Within PBE+D3, ordered Ge1.5Si1.5N4 (R3) (-2.4% [0001] uniaxial strain) (remark: doubtful) is found to have a direction-averaged hole mass mh (harmonic mean) of 1.337 m₀.
Within DFT (PBE), PbBi2SnO6 (P4/mmm) is found to have a mean atomic volume of 16.6 A^3/atom.
Within PW91, NbMoS3 (P2_1/m) is found to have a theoretical bandgap of 0.00 eV.
HfTeO4 (Cmmm) was studied in DFT (PBE) (remark: doubtful), where its mean atomic volume equals 13.7 A^3/atom.